Formula; Symmetry; Method; me* along c [m0]; Effective electron mass in the b direction [m0]; Effective mass of electrons along the crystallographic a axis [m0]
AgHg2PO4; Pbam; DFT-r2SCAN; 0.23; 0.48; 0.58